Simulation summary

HfBiTe, sheet, two layers, parallel, Te over Hf by HSE06+D3(BJ) => density of states within about 0.2 eV of the Fermi level 0.357 states/eV per atom
Mn2SSe2, isolated sheet, bilayer, 180° twist, Se on top of S by LDA => density of states within about 0.2 eV of the Fermi level 0.826 states/eV per atom, spin polarisation near the Fermi level 13.61 %, largest spin moment on one atom 3.000 μB, binding energy of the two layers 0.342 J/m²
MnSeTe, isolated sheet, parallel bilayer, Se-on-Mn stacking by GGA-PBEsol => density of states within about 0.2 eV of the Fermi level 0.523 states/eV per atom, spin polarisation near the Fermi level 25.96 %, largest spin moment on one atom 3.063 μB
Ti2PSe2, isolated sheet by HSE06+D3(BJ) => density of states within about 0.2 eV of the Fermi level 0.319 states/eV per atom
CoSe (cobalt selenide), isolated sheet, bilayer, 180° twist, Se on top of Co by rVV10 => density of states within about 0.2 eV of the Fermi level 1.010 states/eV per atom, binding energy of the two layers 0.429 J/m²